With DFT (r2SCAN), we obtain for ordered LaAl₀.₂₅Ga₀.₇₅ (space group C2/m) a transverse acoustic velocity v_T in polycrystalline form of 2.354 km s⁻¹ and a Debye temperature Θ_D from the average sound velocity of 264.0 K.